Calculated properties

- V6N (P-31m): MACE-MPA-0 (machine-learned potential) lowest optical phonon at the zone centre (negative if imaginary) -65.08 cm⁻¹
- ZrTi3Mo6Cr2 (R3m), on the lattice of Hf3ZrMo6Cr2: r2SCAN (remark: without LO-TO splitting) highest zone-center phonon frequency 320 cm⁻¹
- LaCuGe3 (I4mm): r2SCAN density 7.086 g/cm³, mean distance to the nearest neighbour 2.614 Å, lattice constant a 4.578 Å, lattice constant c 9.399 Å, mean distance from the Cu site to its 5 nearest neighbours 2.477 Å
- ZnHfO₃ (R3c, no. 161), +1.5% uniaxial strain along [1-100], other dimensions held: PBEsol (remark: without LO-TO splitting) highest zone-center phonon frequency 733 cm⁻¹